the cleavage of CH3CH2I* into CH2CH2I* and H* on the (111) face of rhodium predosed with 2.5 Me-amd per square nanometre (1.57 nm² cell, Me-amd: N,N'-dimethylacetamidinate) was studied in rev-vdW-DF2 (remark: this method missed its lab check on clean surfaces' barriers; a reactant or product has no intact minimum; the clean surface's cell may differ in width), where its transition-state destabilization relative to the clean surface, both energies referenced to the gas (positive = less stable) equals 1.11 eV.